First-principles data

| Crystal | Theory | Remark | Result |
|---|---|---|---|
| CH2CHCHCCHCH adsorbed on Cu(111) | optB88-vdW//rev-vdW-DF2 | the same calculation in rev-vdW-DF2 missed its lab check | formation energy with CH₄(g) and H₂(g) as reference states 7.61 eV |
| Si/Ti-terminated Ti₅Si₃(0001) with adsorbed TiCl₂ | optB88-vdW//rev-vdW-DF2 | the same calculation in rev-vdW-DF2 missed its lab check; the program warned about an electronic state; some starts fell apart, so it may be short-lived | energy of formation from Ti(s), HCl(g) and H₂(g) -4.84 eV |